Q: What does transition-state theory on HSE06-D3(BJ)//r2SCAN+rVV10 give for the reaction HfCl4 → HfCl3* + Cl* at a full inhibitor layer of ethanethiol (bound by EtSH + OH* → C2H5S* + H2O; 3.3 per nm²) on amorphous HfO2 with 6.7 OH/nm² (cell footprint 1.19 nm², gas pressure set to 10 Pa) (remark: not checked against measurements; from a constrained structure, not a true saddle; one patch of a glass that a learned potential made; the product can fall back, so it assumes a further step that takes 1 s; the top may be a constrained point on the way into the layer; with estimated vibrations)?
A: The log10 of the net rate per site in s⁻¹, ignoring competing reactions (150 °C) is -2.6, the log10 of the net rate per site in s⁻¹, ignoring competing reactions (250 °C) is -1.9 and the log10 of the net rate per site in s⁻¹, ignoring competing reactions (350 °C) is -2.4.

Task: estimate the transition-state theory on HSE06-D3(BJ)//r2SCAN+rVV10 result for the reaction O-H* + AlCl3 → O-AlCl2* + HCl at a full inhibitor layer of (dimethylamino)trimethylsilane (bound by SiMe3(NMe2) + H* → SiC3H9* + C2H7N; 2.8 per nm²) on amorphous SiO2 with 4.1 OH per nm² (1.45 nm² cell, gas at 10 Pa) (remark: not checked against measurements; one patch of a glass that a learned potential made; the slab has a lower form; with estimated vibrations).
Answer: log10 of the net rate per site in s⁻¹, ignoring competing reactions (150 °C) -6.0, log10 of the net rate per site in s⁻¹, ignoring competing reactions (250 °C) -5.0 and log10 of the net rate per site in s⁻¹, ignoring competing reactions (350 °C) -4.2